Simulation summary

SiH4 on the (321) surface of molybdenum precovered with 6.3 bromine atoms per nm², 1.11 nm² of surface per periodic cell by rev-vdW-DF2 (remark: the layer rearranges into a higher form than its reference, and a lower one may exist; an adsorbed state may be short-lived; it may split as it lands) => net Bader charge of the adsorbate -0.52 e, work function shift upon adsorption 0.01 eV, wavenumber of the stiffest harmonic adsorbate mode 2146 cm-1
AlH(CH3)2 adsorbed on Al/Ni-terminated NiAl(110) precovered with 7.5 CH3 per nm², 0.94 nm² cell by rev-vdW-DF2 (remark: the layer rearranges into a lower form than its reference; an adsorbed state may be short-lived) => net Bader charge of the adsorbate 0.11 e, work function shift upon adsorption 0.23 eV, wavenumber of the stiffest harmonic adsorbate mode 3115 cm-1
SiH2CH3 adsorbed on Si-terminated NiSi2(111) precovered with 1.7 PF3 per nm², 1.15 nm² cell by rev-vdW-DF2 (remark: an adsorbed state may be short-lived) => net Bader charge of the adsorbate 0.13 e, work function shift upon adsorption -0.04 eV, wavenumber of the stiffest harmonic adsorbate mode 3014 cm-1
(CH3)2NNH2 adsorbed on the Ir(111) surface precovered with 2.9 × 10^14 CH2CHCH2/cm², 1.03 nm² of surface per periodic cell by rev-vdW-DF2 => net Bader charge of the adsorbate 0.26 e, work function shift upon adsorption -0.68 eV, wavenumber of the stiffest harmonic adsorbate mode 3319 cm-1
Rh(acac)(CO)2 adsorbed on Rh(111) precovered with 7.6 CO per nm², 1.57 nm² cell, acac: acetylacetonate by rev-vdW-DF2 => net Bader charge of the adsorbate 0.11 e, work function shift upon adsorption -1.14 eV, wavenumber of the stiffest harmonic adsorbate mode 3121 cm-1